Calculated properties

AlN2Sc (Pmc2_1), uniaxial strain ε = +0.75% along [010]; GLLB-SC; theoretical band gap: 3.4 eV
AlKO4Si (I-4), biaxially strained by +1.2% in the (110) plane; DFT-HSE06; theoretical band gap: 6.4 eV